elementary step CH2C(O)CHC(CH2)O* + O* → CH2C(O)CHC(CH)O* + OH* on Ir(100) by r2SCAN+rVV10//rev-vdW-DF2 (remark: not checked against measurements) => ΔE_rxn (species adsorbed separately) -0.12 eV
mono-F-terminated Ge(110), one F per top-layer Ge, etch step (*Ge)GeF3 + F(g) → *Ge• + GeF4(g) (F• breaking the last Ge-Ge back bond; once the site has reacted with 2 F2), 1.36 nm² surface cell by rev-vdW-DF2//r2SCAN+rVV10 (remark: not checked against measurements; other bonds change too) => ΔE (separated reactants → separated products) -3.70 eV, ΔE_rxn (separated reactants → adsorbed products, before desorption) -4.06 eV, desorption energy of the volatile product 0.36 eV
the reaction Al(C2H5)3Cl* + Cu* → Al(C2H5)2Cl* + Cu(C2H5)* on Al/Cu-terminated η2-CuAl(001) (axes b < c < a) by optB88-vdW//rev-vdW-DF2 (remark: this method puts whole depositions too far uphill) => ΔE_rxn (species adsorbed separately) -0.64 eV
the reaction MoOCl4* + SiI3* → MoOCl3* + SiClI3* on Si-terminated Mo5Si3(110) by optB88-vdW//rev-vdW-DF2 (remark: this method puts whole depositions too far uphill; a bond is so stretched that an adsorbate may be little more than its pieces) => ΔE_rxn (species adsorbed separately) -0.90 eV